Simulation summary

| formula | space group | system | theory | remark | result |
|---|---|---|---|---|---|
| Ag₁₄GaGe | No. 38 | neutral Va(Ag) center (site 7 of 7), 32-atom cell | HSE | - | density of states within about 0.4 eV of the Fermi level 0.259 states/eV per atom |
| Pd₄Au₅ (110) | No. 139 | 12.0 Å film | r²SCAN+D3(BJ)-ATM | - | work function 5.27 eV |
| Fe₂Co₃Ni₃ | No. 2 | Pt(Fe) center, 1 in 8 | PET-OMat-S (machine-learned potential) | - | substitution energy -0.36 eV |
| MgTiTa₂O₈ | No. 5 | - | r²SCAN | - | lattice constant a 6.601 Å; lattice constant b 10.51 Å; lattice constant c 4.842 Å |
| Ba₇GaBi₂O₂ | No. 139 | - | r²SCAN | - | volume 35.2 Å³ per atom |
| Rb₂AsP₂ | No. 69 | neutral Va(As) center, 30-atom cell | PBE0 | - | calculated widest gap near the Fermi level 1.202 eV; calculated gap between filled and empty levels 1.202 eV; net spin moment of the cell 1 μB; largest spin moment on one atom 0.147 μB |
| LaYOs4 | F-43m | - | AM05 | - | density of states within about 0.4 eV of the Fermi level 1.128 states/eV per atom |
| Sr₄In₂Ga (10-11) | No. 166 | 9.5 Å film | HSE | - | work function 2.75 eV |
| Cs2PtF4BrCl | I4mm | - | N12 | - | hole mass (harmonic mean over directions) 2.406 m_e |
| MgCoGe | No. 129 | Rh(Co) center, 1 in 8 | MS-PBEl | - | density of states within about 0.4 eV of the Fermi level 0.458 states/eV per atom |
| Ta₈Nb₃ (110) | No. 12 | 13.3 Å film | GAM | - | density of states within about 0.2 eV of the Fermi level 1.267 states/eV per atom |
| RhZn₂Ga (0001) | No. 194 | 11.9 Å film | HSE12s | doubtful | work function 4.13 eV |
| La₂BiSbTe₂ | No. 115 | neutral Teᵢ center, 24-atom cell, from the pure elements | GGA-PBEsol | doubtful | formation energy 3.40 eV |
| Na4InRh3Se8 | R-3m | - | MGGAC | - | calculated band gap 1.29 eV |
| Ge2BiInTe5 | P3m1 | Al substituting for In, 1 in 4 | HSE | - | density of states within about 0.4 eV of the Fermi level 0.223 states/eV per atom |
| CsTlO₂ | No. 166 | neutral Tl(Cs) center, 28-atom cell, from the pure elements | PET-OMat-S+D3(BJ) (machine-learned potential) | - | formation energy 1.17 eV |
| WP2 | C2/m | Cl substituting for P (8-fold site), 12.5% Cl | r²SCAN | - | density of states within about 0.4 eV of the Fermi level 0.322 states/eV per atom |
| PdZrAs₂ (100) | No. 129 | 5.8 Å film | HSE | doubtful: it includes the strain energy of another functional's geometry | surface energy 1.36 J/m² |
| Cu₁₁Al (10-10) | No. 189 | 3.8 Å film | HSE | - | density of states within about 0.2 eV of the Fermi level 0.258 states/eV per atom |
| Sn₄S₃Se₃Te₂ | No. 6 | As(S) center (site 3 of 3), 1 in 6 | rVV10 | - | substitution energy 1.02 eV |
| Ta₂RhC | No. 166 | neutral Va(Ta) center, 28-atom cell | MS-B86bl | - | density of states within about 0.4 eV of the Fermi level 0.558 states/eV per atom |
| Y3CoTe | P21/m | - | BEEF-vdW | - | density of states within about 0.4 eV of the Fermi level 0.951 states/eV per atom |
| PtS₂ (platinum(IV) sulfide) | No. 61 | 2D slab, 4 layers | vdW-DF-cx | - | ionization energy 5.35 eV |
| Hf3Ge2 | P4/mbm | Li substituting for Hf (4-fold site), 1 in 18 | MACE-MPA-0 (machine-learned potential) | - | substitution energy 1.20 eV |
| Hf₂CoGe₂ | No. 65 | Ir(Co) center, 1 in 6 | PET-OMat-S (machine-learned potential) | - | substitution energy -0.77 eV |
| L11 PtCu | - | Au(Pt) center, 1 in 16 | rVV10 | doubtful | substitution energy 0.42 eV |
| CsUAuSe3 | Cmcm | (110) surface, 12.0 Å film | GGA-PBEsol | - | magnetic moment 0.33 μB per atom |
| TaNbMnB₄ | No. 44 | - | MACE-MPA-0 (machine-learned potential) | - | volume 9.7 Å³ per atom |
| Co₃Ge₂ | No. 166 | - | r²SCAN | - | density of states within about 0.2 eV of the Fermi level 0.642 states/eV per atom; spin polarisation near the Fermi level -18.41 %; largest spin moment on one atom 1.116 μB |
| La₂TaN₃O (100) | No. 71 | 4.0 Å film | r²SCAN | - | electron affinity 1.33 eV |
| Ba₂MgAl₃Ge₄ | No. 21 | Pb(Al) center (5-fold site), 1 in 9 | r²SCAN+rVV10+SOC | - | density of states within about 0.4 eV of the Fermi level 0.286 states/eV per atom |
| Sn3O4 | P21/c | sheet, 1 layer | rev-vdW-DF2 | - | ionization energy 5.51 eV |